1. InGaZnO4 (IGZO), primary knock-on oxygen atom, layered, Ga/Zn-ordered structure, axes b < a < c, bonded to 2 Ga and 2 Zn, 182-atom cell at 0 K, kicked about 3° off [010], 33° from pointing at a bonded neighbour, on a line that passes 0.2 Å from the O atom 3.3 Å ahead, one trajectory after a recoil of 17.2 eV: PBEsol on r²SCAN geometries (remark: not checked against measurements) energy stored in the relaxed damage 5.18 eV
2. GaSb (gallium antimonide) [F-43m], primary knock-on antimony atom, primary knock-on atom with 4 bonds to Ga, given 13.1 eV of kinetic energy along [1 0.08 0.09], 55° from head-on with a bonded neighbor, aimed 1.6 Å wide of the Ga atom 4.8 Å ahead, one 144-atom simulation at 0 K: DFT-r2SCAN (remark: not checked against measurements; the atoms were still rearranging at a trajectory's end) energy stored in the relaxed damage 1.40 eV
3. AlF3 (aluminium fluoride), primary knock-on aluminum atom, α-AlF3, 6 F neighbours, 176-atom supercell at 0 K, PKA direction [-0.73 1 -0.27 0.68], 43° from the closest bond direction, impact parameter 0.8 Å with the F atom 3.6 Å ahead: r²SCAN molecular dynamics (remark: not checked against measurements) energy stored in the relaxed damage (after a recoil of 29.7 eV) 6.52 eV
4. InP (indium(III) phosphide) [F-43m], primary knock-on indium atom, 15.7 eV PKA bonded to 4 P, 144-atom supercell, 0 K, recoil along [0.27 -0.77 1], 48° from the direction to a bonded neighbor, impact parameter 1.0 Å relative to the In atom 4.0 Å ahead, single trajectory: RPBE on r²SCAN geometries (remark: not checked against measurements) energy stored in the relaxed damage 4.85 eV
5. AlAs (aluminum arsenide) [F-43m], primary knock-on arsenic atom, single 32.6 eV recoil event in a 144-atom cell at 0 K, 4-fold Al coordination, launched ~3° from [110] and 33° from the vector to a bonded neighbour, initial line of flight passing 0.2 Å from the As atom 4.0 Å ahead: HSE06 on r²SCAN geometries (remark: not checked against measurements) energy stored in the relaxed damage 5.85 eV
6. AlSb (aluminum antimonide) [F-43m], primary knock-on aluminum atom, primary knock-on atom with 4 bonds to Sb, given 20.6 eV of kinetic energy along [-1 0.15 0.55], 46° from head-on with a bonded neighbor, aimed 1.2 Å wide of the Sb atom 5.0 Å ahead, one 144-atom simulation at 0 K: PBEsol on r²SCAN geometries (remark: not checked against measurements) energy stored in the relaxed damage 3.81 eV
7. Si2N2O, recoiling N atom, sinoite structure, axes c < b < a, bonded to 3 Si, 200-atom cell at 0 K, kicked about 3° off the line of one of its bonds, away from that neighbour, 60° from pointing at a bonded neighbour, 14° from the c axis, on a line that passes 1.1 Å from the N atom 2.5 Å ahead, one trajectory after a recoil of 15.7 eV: HSE06 on r²SCAN geometries (remark: not checked against measurements) energy stored in the relaxed damage 8.81 eV
8. HfO2 (hafnia), primary knock-on hafnium atom, baddeleyite, monoclinic angle β = 99°, a < b < c, 7 O nearest neighbours, 192-atom box at 0 K, PKA ~3° off the line of a bond, moving toward that neighbour, 3° off the direction to a bonded neighbour, 112° from c, path passing 0.2 Å from the O atom 2.0 Å in front, single trajectory with a 51.4 eV PKA: DFT-r2SCAN (remark: not checked against measurements) energy stored in the relaxed damage 13.37 eV
9. AlN (aluminum nitride) [P63mc], primary knock-on aluminum atom, wurtzite phase, 106 eV PKA bonded to 4 N, 192 atoms, T = 0 K, launched ~3° off [0001] and 3° off the vector to a bonded neighbor, aimed to miss the N atom 1.9 Å ahead by 0.1 Å, one MD run: DFT-r2SCAN (remark: not checked against measurements) energy stored in the relaxed damage 18.89 eV
10. Sb2Te3 (antimony(III) telluride), primary knock-on antimony atom, tetradymite structure, PKA bonded to 6 Te, 140-atom supercell at 0 K, r2SCAN+rVV10 lattice, recoil along [-1 0.13 0.87 0.07], 18° from the nearest bond direction, impact parameter 0.9 Å with the Te atom 2.8 Å ahead, single trajectory at 32.6 eV recoil energy: DFT-r2SCAN (remark: not checked against measurements) energy stored in the relaxed damage 3.13 eV